Computed values

| compound | symmetry | system | theory | result |
|---|---|---|---|---|
| monoclinic Ba₄PbSeI₂ | P2/m | -3% biaxial strain in the (001) plane | DFT (r2SCAN) | longest distance from Pb to its first shell of neighbours 3.368 Å; strain normal to the (001) plane 2.805 % |
| orthorhombic Pb₂Zn₂S₃Te | Amm2 | at 2 GPa | hybrid DFT (HSE06) | longest distance from Pb to its first shell of neighbours 3.239 Å; change in volume -4.271 % |
| orthorhombic BaPbSn₂O₆ | Pmm2 | -1.5% biaxial strain in the (010) plane | DFT (r2SCAN) | longest distance from Pb to its first shell of neighbours 2.616 Å; strain normal to the (010) plane 1.003 % |
| BaPbNCl | Pmm2 | at 6 GPa | DFT (r2SCAN) | longest distance from Pb to its first shell of neighbours 2.285 Å; change in volume -12.05 % |